Calculated properties

Formula  System  Functional  Remark  Result
free-standing rutile (P42/mnm) SnO2(101) slab with 6 cation layers  1 HCl adsorbed on each surface per 27 Å² cell  r2SCAN+rVV10  not checked against measurements  effective coordination number in cation layer 1 from the surface, averaged over both faces 5.4; effective coordination number in cation layer 2 from the surface, averaged over both faces 6.0; effective coordination number in cation layer 3 from the surface, averaged over both faces 6.0
6-cation-layer unsupported (001) slab of anatase TiO2 (space group I41/amd)  (2×2) cell, 3 H2O(ads)/57 Å² on each side  r2SCAN+rVV10  not checked against measurements  effective coordination number in cation layer 1 from the surface, averaged over both faces 5.2; effective coordination number in cation layer 2 from the surface, averaged over both faces 5.9; effective coordination number in cation layer 3 from the surface, averaged over both faces 6.0
a free-standing (011) film of 8 cation layers cut from monoclinic (P21/c) ZrO2  with 3 × (O replaced by 2 F) on each face per 38 Å² cell  r2SCAN+rVV10  not checked against measurements  effective coordination number in cation layer 1 from the surface, averaged over both faces 5.8; effective coordination number in cation layer 2 from the surface, averaged over both faces 6.7; effective coordination number in cation layer 3 from the surface, averaged over both faces 6.7; effective coordination number in cation layer 4 from the surface, averaged over both faces 6.4
(001)-oriented freestanding β-Ga2O3 (C2/m) film 2 cation layers thick  12.2 x 3.0 x 5.8 Å reference cell for hkl, uncovered surfaces  r2SCAN+rVV10  not checked against measurements; the film left that phase as it relaxed, and what it became depends on the search  effective coordination number in cation layer 1 from the surface, averaged over both faces 3.9